First-principles data

DFT-r2SCAN predicts that calcium lutetium tungsten oxide (Ca2LuWO6) (C2/m, monoclinic) has a mean distance d_avg of the 5 nearest atoms from the Ca site of 2.406 angstrom.